## SbNbS₄ (space group Cmmm)
SevenNet-0 (machine-learned potential) results
remark: without LO-TO splitting
ω_max(Γ): 353 cm^-1